Relaxed structures from a DFT study of interstitial Ca at the Frank partial of interstitial type in Si (Fd-3m)

They can include metastable forms and reference structures, such as a clean host or a free molecule. Learned potentials proposed many of the starting structures, and made any amorphous part.

The defect in the dipole's cell (CaSi624, charge -1, net moment 1 μB), relaxed in r2SCAN:
625
Lattice="20.0514 -20.3168 -0.0005 20.2121 20.3168 -0.0013 0 0 15.3992" pbc="T T T"
Si 25.348 -12.398 0.019
Si 18.626 -9.756 0.019
Si 14.093 -9.147 0.006
Si 20.877 -9.014 0.038
Si 14.125 -6.756 0.044
Si 25.561 6.769 0.04
Si 18.809 9.021 0.035
Si 25.597 9.16 0.002
Si 21.061 9.765 0.015
Si 14.343 12.409 0.017
Si 25.357 -10.056 0.056
Si 27.644 -9.531 0.099
Si 27.631 -7.151 0.106
Si 20.899 -6.663 0.075
Si 29.914 -6.621 0.11
Si 23.176 -5.98 0.092
Si 16.355 -5.888 0.066
Si 29.864 -4.251 0.114
Si 23.199 -3.604 0.125
Si 16.373 -3.509 0.117
Si 25.473 -2.889 0.139
Si 11.804 -2.8 0.12
Si 18.645 -2.734 0.125
Si 21.029 2.746 0.124
Si 27.866 2.825 0.108
Si 23.304 3.521 0.113
Si 16.451 3.611 0.137
Si 23.33 5.9 0.064
Si 16.498 5.986 0.097
Si 9.775 6.566 0.131
Si 18.778 6.67 0.075
Si 12.041 7.145 0.117
Si 12.04 9.526 0.098
Si 14.324 10.063 0.056
Si 18.7 -0.363 0.188
Si 20.97 0.376 0.183
Si 14.166 2.902 0.166
Si 9.757 4.169 0.177
Si 25.476 -0.469 0.254
Si 14.178 0.484 0.279
Si 11.921 -0.287 0.424
Si 27.716 0.327 0.39
Si 8.313 -1.341 1.475
Si 31.369 1.331 1.528
Si 6.027 -1.139 1.6
Si 33.663 1.176 1.624
Ca 31.04 -2.126 1.694
Si 33.813 -1.08 1.67
Si 5.961 1.123 1.658
Si 3.852 1.955 1.741
Si 37.821 1.987 1.738
Si 22.108 18.344 1.733
Si 19.756 -19.144 1.754
Si 17.548 -15.987 1.841
Si 6.41 -4.779 1.84
Si 8.523 -3.638 1.842
Si 35.899 -1.951 1.751
Si 33.283 4.793 1.844
Si 19.954 15.212 1.849
Si 22.151 16.001 1.833
Si 19.963 19.16 1.752
Si 24.115 -16.061 1.871
Si 19.745 -15.203 1.857
Si 26.437 -13.251 1.945
Si 13.051 -13.194 1.873
Si 19.734 -12.873 1.9
Si 15.237 -12.22 1.892
Si 21.97 -12.153 1.92
Si 15.248 -9.86 1.928
Si 10.796 -9.564 1.893
Si 17.479 -9.013 1.947
Si 10.869 -7.192 1.888
Si 33.332 -4.71 1.875
Si 35.635 -4.244 1.853
Si 31.171 3.649 1.853
Si 6.361 4.74 1.899
Si 28.821 7.202 1.889
Si 22.21 9.024 1.943
Si 28.898 9.574 1.892
Si 24.442 9.873 1.923
Si 17.719 12.154 1.914
Si 24.456 12.233 1.885
Si 19.956 12.88 1.893
Si 26.641 13.209 1.866
Si 13.248 13.272 1.94
Si 28.736 -10.438 2.029
Si 21.983 -9.821 1.961
Si 24.259 -9.207 1.984
Si 31.003 -7.5 2.04
Si 24.264 -6.851 2.015
Si 17.501 -6.65 1.987
Si 26.54 -6.253 2.041
Si 12.972 -6.01 1.972
Si 19.763 -5.882 2.005
Si 12.972 -3.58 2.035
Si 19.793 -3.519 2.046
Si 15.224 -2.722 2.049
Si 24.456 2.735 2.045
Si 19.881 3.53 2.046
Si 26.708 3.596 2.032
Si 19.92 5.893 2.003
Si 26.715 6.025 1.969
Si 13.109 6.212 2.045
Si 22.183 6.661 1.985
Si 15.389 6.832 2.018
Si 8.691 7.5 2.041
Si 15.416 9.195 1.981
Si 17.693 9.819 1.957
Si 10.954 10.439 2.029
Si 26.435 -3.865 2.086
Si 22.075 -2.791 2.063
Si 22.106 -0.416 2.115
Si 17.566 0.429 2.121
Si 17.594 2.804 2.065
Si 10.793 3.161 2.136
Si 13.071 3.806 2.082
Si 28.664 -3.289 2.173
Si 15.305 -0.33 2.177
Si 24.368 0.343 2.165
Si 28.711 -0.679 2.407
Si 10.883 0.725 2.424
Si 8.836 -0.068 3.336
Si 5.053 -1.935 3.547
Si 30.827 0.136 3.462
Si 2.9 -1.162 3.648
Si 7.161 1.595 3.577
Si 34.67 1.957 3.563
Si 20.769 -18.341 3.684
Si 32.678 -1.488 3.718
Si 36.88 -1.13 3.675
Si 2.854 1.152 3.666
Si 36.822 1.183 3.656
Si 18.96 18.355 3.685
Si 20.826 -15.997 3.778
Si 23.045 -15.261 3.799
Si 16.452 -15.217 3.772
Si 16.407 -12.894 3.813
Si 23.07 -12.947 3.842
Si 18.624 -12.096 3.829
Si 11.943 -10.221 3.819
Si 9.719 -6.54 3.802
Si 5.205 -4.226 3.755
Si 9.748 -4.154 3.789
Si 32.265 -3.828 3.834
Si 7.445 3.882 3.82
Si 29.944 4.166 3.801
Si 34.492 4.247 3.761
Si 29.975 6.553 3.805
Si 32.093 7.734 3.801
Si 27.751 10.234 3.817
Si 21.07 12.106 3.822
Si 27.811 12.597 3.795
Si 23.287 12.909 3.806
Si 16.626 12.958 3.835
Si 23.247 15.232 3.764
Si 16.652 15.272 3.787
Si 18.873 16.012 3.768
Si 25.353 -12.392 3.871
Si 25.365 -10.048 3.908
Si 18.627 -9.754 3.87
Si 14.094 -9.146 3.855
Si 20.877 -9.013 3.89
Si 14.125 -6.755 3.893
Si 20.9 -6.662 3.928
Si 23.179 -5.979 3.948
Si 16.356 -5.887 3.916
Si 23.331 5.9 3.913
Si 16.498 5.986 3.946
Si 18.778 6.67 3.925
Si 25.562 6.769 3.89
Si 18.809 9.021 3.885
Si 25.598 9.16 3.851
Si 21.061 9.765 3.865
Si 14.323 10.062 3.901
Si 14.343 12.408 3.862
Si 27.654 -9.515 3.951
Si 27.648 -7.131 3.968
Si 29.923 -6.558 3.977
Si 29.907 -4.156 4.027
Si 23.197 -3.602 3.996
Si 16.374 -3.509 3.967
Si 25.47 -2.888 4.043
Si 11.804 -2.8 3.969
Si 18.646 -2.734 3.976
Si 18.703 -0.363 4.038
Si 20.974 0.376 4.035
Si 21.03 2.746 3.974
Si 27.877 2.831 3.972
Si 14.166 2.902 4.016
Si 23.306 3.521 3.964
Si 16.451 3.611 3.987
Si 9.757 4.169 4.026
Si 9.775 6.565 3.98
Si 12.04 7.145 3.967
Si 12.039 9.526 3.951
Si 25.494 -0.467 4.117
Si 14.177 0.484 4.129
Si 11.921 -0.287 4.274
Si 27.751 0.331 4.292
Si 8.315 -1.341 5.323
Si 6.029 -1.139 5.448
Si 31.441 1.396 5.403
Si 5.962 1.122 5.507
Si 33.722 1.196 5.492
Si 19.758 -19.143 5.606
Si 35.911 -1.951 5.608
Si 33.833 -1.06 5.642
Si 3.853 1.955 5.591
Si 37.825 1.991 5.594
Si 22.11 18.345 5.584
Si 19.966 19.161 5.607
Si 24.116 -16.061 5.72
Si 17.551 -15.983 5.692
Si 19.748 -15.198 5.707
Si 13.056 -13.185 5.723
Si 19.74 -12.866 5.75
Si 15.241 -12.215 5.743
Si 10.796 -9.563 5.743
Si 10.868 -7.192 5.737
Si 6.41 -4.78 5.689
Si 35.635 -4.244 5.711
Si 8.524 -3.638 5.691
Si 31.176 3.686 5.713
Si 6.361 4.74 5.749
Si 33.293 4.806 5.699
Si 28.822 7.205 5.739
Si 28.897 9.577 5.741
Si 24.457 12.232 5.734
Si 19.956 12.879 5.743
Si 26.641 13.208 5.716
Si 19.952 15.211 5.698
Si 22.149 16.001 5.682
Si 26.438 -13.251 5.795
Si 21.977 -12.143 5.77
Si 15.249 -9.857 5.778
Si 21.997 -9.808 5.811
Si 24.274 -9.183 5.834
Si 17.48 -9.011 5.798
Si 17.501 -6.649 5.838
Si 12.972 -6.011 5.821
Si 33.336 -4.729 5.751
Si 26.715 6.029 5.821
Si 22.183 6.661 5.834
Si 22.211 9.023 5.793
Si 15.414 9.197 5.829
Si 17.693 9.819 5.806
Si 24.442 9.872 5.773
Si 17.719 12.154 5.764
Si 13.251 13.259 5.785
Si 28.737 -10.438 5.879
Si 31.001 -7.496 5.888
Si 24.294 -6.821 5.867
Si 26.575 -6.201 5.894
Si 19.762 -5.881 5.857
Si 26.605 -3.797 5.935
Si 12.972 -3.58 5.884
Si 19.789 -3.518 5.901
Si 22.069 -2.791 5.923
Si 15.224 -2.723 5.899
Si 24.457 2.736 5.897
Si 17.595 2.804 5.914
Si 19.881 3.53 5.895
Si 26.707 3.601 5.889
Si 13.07 3.806 5.931
Si 19.92 5.893 5.853
Si 13.108 6.212 5.895
Si 15.388 6.833 5.867
Si 8.691 7.5 5.89
Si 10.954 10.443 5.878
Si 28.88 -3.134 5.987
Si 22.109 -0.416 5.968
Si 15.305 -0.33 6.026
Si 24.372 0.343 6.022
Si 17.567 0.429 5.971
Si 10.792 3.161 5.986
Si 28.821 -0.698 6.265
Si 10.882 0.725 6.274
Si 8.835 -0.069 7.187
Si 30.859 0.089 7.217
Si 5.059 -1.936 7.396
Si 7.16 1.594 7.427
Si 34.687 1.979 7.437
Si 20.771 -18.339 7.535
Si 32.525 -1.578 7.464
Si 2.907 -1.162 7.497
Si 36.885 -1.134 7.535
Si 2.856 1.152 7.516
Si 36.83 1.182 7.514
Si 18.964 18.353 7.54
Si 20.827 -15.996 7.627
Si 23.045 -15.261 7.648
Si 16.459 -15.209 7.624
Si 5.206 -4.227 7.604
Si 9.747 -4.154 7.639
Si 34.498 4.264 7.62
Si 27.811 12.597 7.646
Si 23.248 15.232 7.611
Si 16.656 15.271 7.64
Si 18.876 16.011 7.619
Si 16.412 -12.887 7.664
Si 23.07 -12.947 7.692
Si 25.352 -12.392 7.72
Si 18.628 -12.09 7.679
Si 11.941 -10.219 7.67
Si 18.631 -9.75 7.719
Si 14.093 -9.146 7.706
Si 20.882 -9.008 7.738
Si 14.124 -6.755 7.743
Si 9.719 -6.54 7.652
Si 32.239 -3.867 7.661
Si 7.444 3.881 7.67
Si 29.936 4.177 7.655
Si 29.97 6.56 7.659
Si 25.562 6.77 7.742
Si 32.092 7.736 7.651
Si 18.809 9.02 7.733
Si 25.597 9.161 7.702
Si 21.061 9.764 7.713
Si 27.752 10.233 7.668
Si 21.071 12.106 7.671
Si 14.344 12.404 7.713
Si 23.288 12.909 7.654
Si 16.626 12.957 7.686
Si 25.365 -10.048 7.757
Si 27.651 -9.518 7.799
Si 27.646 -7.136 7.813
Si 20.907 -6.658 7.777
Si 29.911 -6.553 7.822
Si 23.186 -5.972 7.796
Si 16.354 -5.887 7.767
Si 23.225 -3.598 7.837
Si 16.371 -3.509 7.818
Si 11.803 -2.801 7.819
Si 18.643 -2.733 7.828
Si 21.03 2.747 7.825
Si 27.882 2.816 7.818
Si 23.306 3.521 7.815
Si 16.45 3.611 7.835
Si 23.331 5.9 7.764
Si 16.498 5.986 7.794
Si 9.775 6.565 7.83
Si 18.778 6.67 7.774
Si 12.04 7.145 7.817
Si 12.038 9.526 7.798
Si 14.323 10.06 7.751
Si 29.924 -4.156 7.867
Si 25.51 -2.888 7.866
Si 18.702 -0.362 7.888
Si 20.973 0.377 7.886
Si 14.165 2.901 7.865
Si 9.757 4.168 7.876
Si 25.506 -0.471 7.971
Si 14.176 0.483 7.978
Si 11.919 -0.288 8.123
Si 27.765 0.303 8.118
Si 8.314 -1.341 9.175
Si 31.392 1.363 9.199
Si 6.028 -1.14 9.301
Si 33.679 1.162 9.314
Si 35.859 -1.944 9.442
Si 33.753 -1.1 9.367
Si 5.961 1.122 9.358
Si 3.852 1.955 9.443
Si 37.833 1.991 9.446
Si 22.122 18.343 9.432
Si 19.765 -19.143 9.458
Si 17.554 -15.983 9.542
Si 6.41 -4.78 9.539
Si 8.523 -3.638 9.541
Si 33.281 4.804 9.548
Si 19.957 15.209 9.546
Si 22.154 16 9.531
Si 19.981 19.162 9.452
Si 24.116 -16.061 9.57
Si 19.751 -15.197 9.558
Si 26.438 -13.251 9.644
Si 13.05 -13.187 9.574
Si 19.741 -12.865 9.6
Si 15.238 -12.217 9.592
Si 21.978 -12.142 9.62
Si 15.249 -9.858 9.628
Si 10.796 -9.563 9.594
Si 17.48 -9.011 9.647
Si 10.867 -7.192 9.588
Si 33.337 -4.733 9.578
Si 35.634 -4.244 9.56
Si 31.169 3.659 9.552
Si 6.361 4.74 9.598
Si 28.82 7.206 9.594
Si 22.21 9.024 9.642
Si 28.896 9.577 9.594
Si 24.441 9.875 9.623
Si 17.721 12.152 9.612
Si 24.456 12.234 9.584
Si 19.958 12.878 9.592
Si 26.641 13.208 9.566
Si 13.252 13.259 9.635
Si 28.736 -10.439 9.726
Si 21.997 -9.807 9.66
Si 24.275 -9.183 9.683
Si 30.998 -7.493 9.729
Si 24.295 -6.82 9.716
Si 17.502 -6.649 9.687
Si 26.576 -6.201 9.74
Si 12.971 -6.011 9.672
Si 19.764 -5.881 9.704
Si 12.97 -3.581 9.735
Si 19.796 -3.518 9.746
Si 15.221 -2.723 9.749
Si 24.458 2.735 9.747
Si 19.879 3.531 9.745
Si 26.711 3.594 9.734
Si 19.919 5.894 9.702
Si 26.716 6.024 9.67
Si 13.109 6.209 9.743
Si 22.182 6.662 9.684
Si 15.389 6.83 9.716
Si 8.691 7.499 9.739
Si 15.416 9.192 9.677
Si 17.694 9.817 9.655
Si 10.952 10.445 9.725
Si 26.61 -3.796 9.779
Si 28.889 -3.145 9.828
Si 22.081 -2.791 9.762
Si 22.111 -0.416 9.816
Si 17.563 0.43 9.819
Si 17.593 2.805 9.764
Si 10.792 3.16 9.835
Si 13.07 3.804 9.781
Si 15.302 -0.33 9.875
Si 24.375 0.343 9.869
Si 28.803 -0.707 10.124
Si 10.883 0.724 10.123
Si 8.836 -0.069 11.037
Si 30.851 0.08 11.051
Si 5.057 -1.936 11.249
Si 32.526 -1.584 11.258
Si 36.886 -1.135 11.35
Si 7.162 1.594 11.277
Si 34.661 1.964 11.252
Si 20.771 -18.34 11.388
Si 2.905 -1.163 11.351
Si 2.856 1.151 11.368
Si 36.813 1.18 11.353
Si 18.965 18.353 11.372
Si 20.827 -15.997 11.478
Si 23.045 -15.262 11.498
Si 16.453 -15.214 11.472
Si 16.408 -12.892 11.512
Si 23.07 -12.948 11.542
Si 18.625 -12.093 11.528
Si 11.941 -10.22 11.521
Si 9.718 -6.54 11.503
Si 5.206 -4.227 11.455
Si 9.746 -4.154 11.49
Si 32.239 -3.87 11.489
Si 7.444 3.881 11.519
Si 29.941 4.162 11.5
Si 34.493 4.252 11.459
Si 29.974 6.55 11.509
Si 32.091 7.734 11.502
Si 27.75 10.235 11.519
Si 21.071 12.106 11.522
Si 27.81 12.598 11.497
Si 23.287 12.909 11.506
Si 16.628 12.954 11.533
Si 23.248 15.232 11.463
Si 16.667 15.268 11.479
Si 18.883 16.01 11.465
Si 25.351 -12.393 11.569
Si 25.364 -10.05 11.605
Si 18.629 -9.752 11.568
Si 27.649 -9.521 11.648
Si 14.093 -9.147 11.555
Si 20.88 -9.01 11.587
Si 14.124 -6.755 11.593
Si 20.904 -6.66 11.625
Si 23.183 -5.975 11.643
Si 16.354 -5.888 11.615
Si 23.329 5.901 11.613
Si 16.497 5.987 11.646
Si 18.777 6.67 11.625
Si 25.56 6.772 11.588
Si 18.809 9.021 11.584
Si 25.596 9.162 11.55
Si 12.04 9.52 11.641
Si 21.061 9.765 11.564
Si 14.326 10.052 11.6
Si 14.347 12.394 11.554
Si 27.644 -7.14 11.659
Si 29.91 -6.56 11.667
Si 29.925 -4.165 11.71
Si 23.221 -3.6 11.683
Si 16.371 -3.509 11.665
Si 25.504 -2.89 11.707
Si 11.803 -2.8 11.67
Si 18.643 -2.734 11.672
Si 18.698 -0.363 11.735
Si 20.967 0.377 11.73
Si 21.028 2.747 11.673
Si 27.88 2.813 11.669
Si 14.165 2.902 11.716
Si 23.303 3.522 11.663
Si 16.45 3.612 11.687
Si 9.757 4.168 11.726
Si 9.774 6.564 11.679
Si 12.041 7.141 11.663
Si 25.499 -0.473 11.821
Si 14.176 0.484 11.829
Si 11.92 -0.287 11.974
Si 27.756 0.302 11.975
Si 8.316 -1.341 13.025
Si 31.387 1.341 13.045
Si 33.825 -1.083 13.105
Si 6.03 -1.14 13.151
Si 5.964 1.122 13.208
Si 33.679 1.176 13.155
Si 19.75 -19.145 13.305
Si 35.907 -1.951 13.276
Si 3.855 1.954 13.292
Si 37.814 1.987 13.291
Si 22.107 18.345 13.283
Si 19.962 19.16 13.299
Si 24.116 -16.062 13.42
Si 17.549 -15.986 13.39
Si 19.747 -15.2 13.407
Si 13.049 -13.196 13.422
Si 19.737 -12.868 13.449
Si 15.235 -12.221 13.441
Si 10.795 -9.563 13.445
Si 10.868 -7.192 13.438
Si 6.41 -4.78 13.39
Si 33.365 -4.754 13.374
Si 35.655 -4.247 13.401
Si 8.523 -3.638 13.392
Si 31.167 3.645 13.405
Si 6.361 4.739 13.448
Si 33.281 4.791 13.394
Si 28.821 7.202 13.441
Si 28.897 9.574 13.443
Si 24.456 12.232 13.435
Si 19.957 12.879 13.443
Si 26.641 13.209 13.417
Si 19.956 15.211 13.397
Si 22.152 16.001 13.382
Si 26.437 -13.253 13.493
Si 21.975 -12.146 13.469
Si 15.247 -9.861 13.477
Si 21.993 -9.811 13.509
Si 24.271 -9.188 13.532
Si 17.478 -9.014 13.496
Si 17.5 -6.651 13.536
Si 12.972 -6.011 13.522
Si 26.712 6.029 13.516
Si 22.182 6.661 13.534
Si 22.21 9.024 13.493
Si 15.415 9.197 13.531
Si 17.693 9.818 13.506
Si 24.441 9.873 13.473
Si 17.72 12.153 13.463
Si 13.256 13.241 13.479
Si 28.735 -10.442 13.575
Si 31.003 -7.513 13.563
Si 24.288 -6.826 13.564
Si 26.568 -6.209 13.585
Si 19.76 -5.883 13.552
Si 26.591 -3.805 13.621
Si 12.972 -3.58 13.584
Si 19.788 -3.52 13.592
Si 22.068 -2.792 13.604
Si 15.223 -2.723 13.598
Si 24.453 2.735 13.594
Si 17.594 2.804 13.614
Si 19.88 3.53 13.595
Si 26.704 3.602 13.576
Si 13.07 3.807 13.631
Si 19.919 5.893 13.553
Si 13.109 6.212 13.594
Si 15.389 6.833 13.569
Si 8.69 7.497 13.589
Si 10.956 10.429 13.57
Si 28.867 -3.156 13.661
Si 22.097 -0.417 13.66
Si 15.304 -0.33 13.726
Si 24.354 0.341 13.707
Si 17.565 0.429 13.669
Si 10.792 3.161 13.686
Si 28.814 -0.713 13.976
Si 10.883 0.725 13.974
Si 8.837 -0.068 14.887
Si 30.887 0.045 14.907
Si 32.702 -1.591 15.023
Si 5.054 -1.935 15.097
Si 7.163 1.595 15.128
Si 34.647 1.954 15.112
Si 20.768 -18.342 15.232
Si 2.9 -1.163 15.198
Si 36.868 -1.133 15.214
Si 2.854 1.152 15.215
Si 36.804 1.181 15.207
Si 18.952 18.356 15.23
Si 20.825 -15.999 15.327
Si 23.043 -15.264 15.347
Si 16.451 -15.219 15.321
Si 5.205 -4.226 15.305
Si 9.747 -4.154 15.339
Si 32.258 -3.929 15.274
Si 29.938 4.159 15.349
Si 34.491 4.246 15.309
Si 27.811 12.597 15.346
Si 23.247 15.232 15.313
Si 16.663 15.27 15.336
Si 18.879 16.012 15.318
Si 23.067 -12.951 15.391
Si 16.405 -12.896 15.362
Si 18.623 -12.097 15.378
Si 11.942 -10.223 15.37
Si 9.719 -6.54 15.353
Si 7.445 3.882 15.37
Si 29.974 6.548 15.357
Si 32.091 7.731 15.35
Si 27.751 10.234 15.368
Si 21.07 12.106 15.372
Si 23.287 12.909 15.355
Si 16.627 12.957 15.385
